Simulation summary

Mg at the Σ13 (431) symmetric tilt grain boundary about [-111] in bcc Mo, one solute atom per 1.01 nm² | DFT-r2SCAN (remark: only its sign was checked against measurements) | Rice-Wang change in work of separation per solute atom, solute at its most stable site on either fracture surface (negative if embrittling): -1.36 eV | ΔW_sep (solute at its lowest-energy fracture-surface site): -0.22 J/m2
Co at the Σ11 (332)[1-10] symmetric tilt grain boundary of fcc Cu, one solute atom per 1.20 nm² | RPBE (remark: only its sign in r2SCAN was checked against measurements) | Rice-Wang change in work of separation per solute atom, solute at its most stable site on either fracture surface (negative if embrittling): 0.02 eV
S in hcp Ru at the symmetric tilt grain boundary with boundary plane (11-21) and rotation axis [1-100], one solute atom per 0.84 nm² | RPBE (remark: only its sign in r2SCAN was checked against measurements) | Rice-Wang change in work of separation per solute atom, solute at its most stable site on either fracture surface (negative if embrittling): -3.45 eV